Computed values

calcium and tantalum co-doped Hf₀.₅Zr₀.₅O₂, monoclinic P21/c polymorph, 6.25% and 12.5% of cation sites respectively, stress-free, one quasi-random Hf13Zr13Ta4Ca2O64 cell by HSE06 on r²SCAN+rVV10 geometries (remark: not checked against measurements) -> highest filled level relative to the polar Pca21 phase's (aligned at the anions) -0.14 eV, lowest empty level relative to the polar Pca21 phase's (aligned at the anions) -0.04 eV
P42/nmc-phase Hf₀.₂₅Zr₀.₇₅O₂ whose cation sites are 6.25% La and whose O sites are 1.56% vacant, the vacancies compensating the dopant, stress-free, one quasi-random Zr23Hf7La2O63 cell by HSE06 on r²SCAN+rVV10 geometries (remark: not checked against measurements) -> highest filled level relative to the polar Pca21 phase's (aligned at the anions) -0.07 eV, lowest empty level relative to the polar Pca21 phase's (aligned at the anions) 0.50 eV
P42/nmc-phase HfO₂ whose cation sites are 6.25% Pr and whose O sites are 1.56% vacant, the vacancies compensating the dopant, stress-free, one quasi-random Hf30Pr2O63 cell by HSE06 on r²SCAN+rVV10 geometries (remark: not checked against measurements; the tetragonal cell is distorted, and is tetragonal only on average; 4f levels left out) -> highest filled level relative to the polar Pca21 phase's (aligned at the anions) -0.03 eV, lowest empty level relative to the polar Pca21 phase's (aligned at the anions) 0.95 eV
HfO₂ (monoclinic, P21/c) with an S anion-site fraction of 1.56%, stress-free, Hf32O63S cell by HSE06 on r²SCAN+rVV10 geometries (remark: not checked against measurements) -> highest filled level relative to the polar Pca21 phase's (aligned at the anions) -0.04 eV, lowest empty level relative to the polar Pca21 phase's (aligned at the anions) -0.24 eV
tetragonal P42/nmc HfO₂ co-doped with Sc on 3.12% of cation sites and H on 1.56% of anion sites, stress-free, one quasi-random Hf31ScO63H cell by HSE06 on r²SCAN+rVV10 geometries (remark: not checked against measurements) -> highest filled level relative to the polar Pca21 phase's (aligned at the anions) 0.11 eV, lowest empty level relative to the polar Pca21 phase's (aligned at the anions) 0.19 eV
P42/nmc-phase Hf₀.₅Zr₀.₅O₂ with 6.25% Al and 3.12% Ti cation substitution, compensated by vacancies on 1.56% of the O sites, stress-free, one quasi-random Zr15Hf14Al2TiO63 cell by HSE06 on r²SCAN+rVV10 geometries (remark: not checked against measurements; the tetragonal cell is distorted, and is tetragonal only on average) -> highest filled level relative to the polar Pca21 phase's (aligned at the anions) -0.05 eV, lowest empty level relative to the polar Pca21 phase's (aligned at the anions) -0.18 eV
antipolar o-ZrO₂ (Pbca) containing 3.12% Y and 3.12% Gd on a cation basis plus compensating V_O on 1.56% of the O sublattice, stress-free, one quasi-random Zr30YGdO63 cell by HSE06 on r²SCAN+rVV10 geometries (remark: not checked against measurements; 4f levels left out) -> highest filled level relative to the polar Pca21 phase's (aligned at the anions) -0.10 eV, lowest empty level relative to the polar Pca21 phase's (aligned at the anions) 0.02 eV